Computed values

According to rMS-RPBEl, the (101) surface plane of CsHS in I4/m (6.0 Å slab) has an E<sub>vac</sub> − E<sub>CBM</sub> of 0.83 eV.

According to DFT-LDA, Sn<sub>2</sub>GeTe<sub>3</sub>Se in Cm has a volume of 28.8 Å³/atom.

At the HSEsol level, ZrMo<sub>2</sub>O<sub>8</sub> in C2/m shows a median ħω of optical transitions of 7.729 eV.

At the r2SCAN meta-GGA level, the (10-10) surface plane of TaMnGe in P-62m (22.2 Å slab) (remark: doubtful) shows a surface formation energy of 2.25 J/m2.

According to HSE06 hybrid DFT, monoclinic double perovskite MgLa<sub>2</sub>HfO<sub>6</sub> has an E<sub>f</sub> of -3.46 eV/atom.

At the vdW-DF-cx level, the (110) surface plane of Ag<sub>2</sub>PdSnF<sub>8</sub> in P-1 (11.2 Å slab) shows a valence band maximum below the vacuum level of 6.51 eV.

According to GGA-PBEsol, Sr<sub>2</sub>MgRhO<sub>6</sub> in I4/m (remark: not the ground state; doubtful) has a wavenumber of the lowest-lying optical phonon at the Brillouin zone centre (negative if imaginary) of 38.47 cm⁻¹.

At the r2SCAN meta-GGA level, the (11-20) surface plane of Ru<sub>3</sub>Ir in P-6m2 (4.0 Å slab) shows a surface formation energy of 3.36 J/m2.

At the r2SCAN-L level, the (100) surface plane of CoNi<sub>4</sub> in C2/m (10.6 Å slab) (remark: doubtful: it includes the strain energy of another functional's geometry) shows a surface formation energy of 2.33 J/m2.

At the r2SCAN meta-GGA level, neutral V<sub>C</sub> (site 1 of 3) in Nb<sub>5</sub>WC<sub>3</sub>N<sub>3</sub> in P3m1 (pure-element reservoirs, 48-atom supercell) shows an energy of formation of 1.33 eV.

At the SG4 level, Y<sub>3</sub>Sn<sub>3</sub>Ge in Cmcm shows a volume of 25.3 Å³/atom.

At the GGA-PBEsol level, Cd<sub>2</sub>Sn<sub>2</sub>Se<sub>3</sub>Te in P4mm shows a volume of 25.4 Å³/atom.

According to GGA-PBEsol, Fe<sub>Sn</sub> in CdSnPSb in I2<sub>1</sub>2<sub>1</sub>2<sub>1</sub> (1 in every 8 substituted) (remark: doubtful: the moment doesn't fit the electron count, so bands are partly filled on this k-mesh) has a total magnetization of the cell of 1.333 μ_B and a max. atomic spin moment m<sub>s</sub> of 1.089 μ_B.

At the HSE06 hybrid DFT level, the (100) surface plane of AuIn<sub>8</sub> in I4/mmm (9.8 Å slab) (remark: doubtful: it includes the strain energy of another functional's geometry) shows a surface formation energy of 0.35 J/m2.

According to GGA-PBEsol, neutral O<sub>i</sub> in Ir<sub>2</sub>ZnGa in P4/mmm (calculated in a cell of 32 atoms) has a near-Fermi-level density of states (DOS, window half-width ≈ 0.4 eV) of 0.339 states/eV per atom.

According to r2SCAN meta-GGA, Ag<sub>Rh</sub> in MnRhPt<sub>6</sub> in I4/mmm (1 in every 4 substituted) (remark: doubtful: the smearing may have much effect on the result) has a DOS spin polarization near E<sub>F</sub> of -2.41 %.